Computed values

Calculations on CsGeH (P21/m) with r²SCAN+rVV10 yield a 1s-projected electron count per H site in the occupied bands of 1.2 and a centre of gravity of the occupied H 1s states with respect to the top of the valence band of -5.46 eV.
With DFT-r2SCAN, we obtain for Li2BaHfS4 (I-42m) a 5p-projected electron count per Ba site in the occupied bands of 6.0, a centre of gravity of the occupied Ba 5p states with respect to the top of the valence band of -11.83 eV, a 5d-projected electron count per Hf site in the occupied bands of 2.6, a 3p-projected electron count per S site in the occupied bands of 5.0 and a centre of gravity of the occupied S 3p states with respect to the top of the valence band of -1.57 eV.
Calculations on orthorhombic Ba₂Au₃Zn₂ (Cmcm) with DFT-r2SCAN yield a 5p-projected electron count per Ba site in the occupied bands of 6.0, an EF-referenced center of mass of the occupied Ba 5p partial DOS of -13.97 eV, a 5d-projected electron count per Au site in the occupied bands of 9.8, an EF-referenced center of mass of the occupied Au 5d partial DOS of -4.70 eV, a 3d-projected electron count per Zn site in the occupied bands of 10 and an EF-referenced center of mass of the occupied Zn 3d partial DOS of -7.48 eV.
With DFT-r2SCAN, we obtain for orthorhombic Sc₆Ir₅Au (Cmmm) a 3d-projected electron count per Sc site in the occupied bands of 1.9, an EF-referenced center of mass of the occupied Sc 3d partial DOS of -3.02 eV, a 5d-projected electron count per Ir site in the occupied bands of 8.1, an EF-referenced center of mass of the occupied Ir 5d partial DOS of -3.09 eV, a 5d-projected electron count per Au site in the occupied bands of 9.5 and an EF-referenced center of mass of the occupied Au 5d partial DOS of -5.68 eV.